PBE0-D3(BJ) on r²SCAN+rVV10 geometries run on phosphosilicate glass with one P to eight Si (modelled as Si32P4O74), one CO2 molecule, at one cell's bottleneck, centred 2.02 Å from the nearest atom of the undisturbed glass, closest contact C to O 2.46 Å (remark: not checked against measurements; the glass is a bond-switching model; bonds of the glass change; what the saddle joins is unconfirmed; the barrier is only a lower bound for its path) finished: barrier to permeation (highest point of the easiest path through the glass, relative to the free gas) = 1.10 eV, barrier to diffusion (highest point of the easiest path through the glass, relative to the lowest site) = 1.56 eV
PBE0-D3(BJ) on r²SCAN+rVV10 geometries run on amorphous SiOCN containing 11 atomic percent hydrogen (modeled as Si₄₀O₄₀N₁₈C₁₀H₁₄), one HF molecule (remark: not checked against measurements; the glass is a bond-switching model; for the intact gas, which may also react with the glass; in some cells one of the path's saddles is unconfirmed, so the barrier may be too low, or the gas only turns or shifts at the saddle) finished: barrier to permeation (highest point of the easiest path through the glass, relative to the free gas, median over 5 cells) = -0.12 eV, barrier to diffusion (highest point of the easiest path through the glass, relative to the lowest site, median over 5 cells) = 0.66 eV
PBE0-D3(BJ) on r²SCAN+rVV10 geometries run on organosilicate glass (SiCOH) with two methyl groups to three Si (modelled as Si27C18O45H54), one Ar atom, at one cell's bottleneck, centred 1.54 Å from the nearest atom of the undisturbed glass, closest contact Ar to H 2.60 Å (remark: not checked against measurements; the glass is a bond-switching model) finished: barrier to permeation (highest point of the easiest path through the glass, relative to the free gas) = 0.33 eV, barrier to diffusion (highest point of the easiest path through the glass, relative to the lowest site) = 0.53 eV
rev-vdW-DF2 on r²SCAN+rVV10 geometries run on silicon (amorphous, hydrogenated, 10 at.% H, cell formula H₁₂Si₁₀₈), one H2 molecule, diffusion bottleneck in a single cell, its center 2.23 Å from the closest atom of the guest-free glass, closest contact d(H–Si) = 2.25 Å (remark: not checked against measurements; a learned potential made the glass; for the intact gas, which may also react with the glass; the gas only turns or shifts at the saddle; the barrier is only a lower bound for its path) finished: barrier to permeation (highest point of the easiest path through the glass, relative to the free gas) = 1.29 eV, barrier to diffusion (highest point of the easiest path through the glass, relative to the lowest site) = 1.14 eV
PBE0-D3(BJ) on r²SCAN+rVV10 geometries run on a-SiO₂ with a low mass density, one CO molecule, at the bottleneck of one simulation cell, within a ring of 8 Si and 8 O, centered 2.76 Å from the nearest atom of the unperturbed glass, shortest contact C···O 2.85 Å (remark: not checked against measurements; the glass is a bond-switching model) finished: barrier to permeation (highest point of the easiest path through the glass, relative to the free gas) = -0.13 eV, barrier to diffusion (highest point of the easiest path through the glass, relative to the lowest site) = 0.22 eV
r²SCAN on r²SCAN+rVV10 geometries run on amorphous SiOC (9 at.% C, no H, modeled as Si₄₂C₁₀O₆₄), one triplet O2 molecule, diffusion bottleneck in a single cell, Si7O7 ring, centred 2.36 Å from the closest atom of the pristine glass, closest O···O contact 2.48 Å (remark: not checked against measurements; the glass is a bond-switching model; the search can miss sites where the gas takes an electron or reacts) finished: barrier to permeation (highest point of the easiest path through the glass, relative to the free gas) = 0.75 eV, barrier to diffusion (highest point of the easiest path through the glass, relative to the lowest site) = 0.85 eV
PBE0-D3(BJ) on r²SCAN+rVV10 geometries run on organosilicate glass (SiCOH) with CH3/Si = 1/3 (Si₃₀C₁₀O₅₅H₃₀ model), one N2 molecule, diffusion bottleneck in a single cell, its center 1.34 Å from the closest atom of the guest-free glass, closest contact d(N–H) = 2.47 Å (remark: not checked against measurements; the glass is a bond-switching model) finished: barrier to permeation (highest point of the easiest path through the glass, relative to the free gas) = 0.55 eV
rev-vdW-DF2 on r²SCAN+rVV10 geometries run on Si₃₆N₂₂C₂₈H₅₄ model of a-SiCN:H at 39 at% H, one CO2 molecule, diffusion bottleneck in a single cell, its center 2.18 Å from the closest atom of the guest-free glass, closest contact d(O–H) = 2.37 Å (remark: not checked against measurements; the glass is a bond-switching model; for the intact gas, which may also react with the glass; the top is approximate, as no saddle converged) finished: barrier to permeation (highest point of the easiest path through the glass, relative to the free gas) = -0.01 eV, barrier to diffusion (highest point of the easiest path through the glass, relative to the lowest site) = 0.40 eV
PBE0-D3(BJ) on r²SCAN+rVV10 geometries run on B- and P-doped silica glass with B:P:Si = 3:2:14 (simulated as Si₂₈B₆P₄O₇₅), one CH4 molecule (remark: not checked against measurements; the glass is a bond-switching model; in some cells counted from a lower form of the glass, or the gas only turns or shifts at the saddle) finished: barrier to permeation (highest point of the easiest path through the glass, relative to the free gas, median over 5 cells) = 1.31 eV, barrier to diffusion (highest point of the easiest path through the glass, relative to the lowest site, median over 5 cells) = 1.51 eV
r²SCAN+rVV10 run on a-Si₄O₅N₂, one CH4 molecule, at the bottleneck of one simulation cell, within a ring of 6 Si, 1 N and 5 O, centered 2.07 Å from the nearest atom of the unperturbed glass, shortest contact H···O 1.82 Å (remark: not checked against measurements; a learned potential made the glass) finished: barrier to permeation (highest point of the easiest path through the glass, relative to the free gas) = 3.33 eV, barrier to diffusion (highest point of the easiest path through the glass, relative to the lowest site) = 3.34 eV, zero-point correction to the barrier to permeation = 0.19 eV
PBE0-D3(BJ) on r²SCAN+rVV10 geometries run on organosilicate glass (SiCOH) with CH2 as a quarter of its bridges (modelled as Si32C16O48H32), one H2 molecule, at one cell's bottleneck, in a ring of 7 Si and 7 O atoms, centred 2.48 Å from the nearest atom of the undisturbed glass, closest contact H to O 2.25 Å (remark: not checked against measurements; the glass is a bond-switching model) finished: barrier to permeation (highest point of the easiest path through the glass, relative to the free gas) = 0.09 eV, barrier to diffusion (highest point of the easiest path through the glass, relative to the lowest site) = 0.23 eV
PBE0-D3(BJ) on r²SCAN+rVV10 geometries run on Si₄₆N₃₂C₂₆H₂₈ model of a-SiCN:H at 21 at% H, one CH4 molecule, site: one cell's bottleneck, ring: 8 Si, 4 C, 4 N, center to nearest atom of undisturbed glass: 1.51 Å, shortest contact: H–H 1.81 Å (remark: not checked against measurements; the glass is a bond-switching model; for the intact gas, which may also react with the glass) finished: barrier to permeation (highest point of the easiest path through the glass, relative to the free gas) = 2.11 eV, barrier to diffusion (highest point of the easiest path through the glass, relative to the lowest site) = 2.54 eV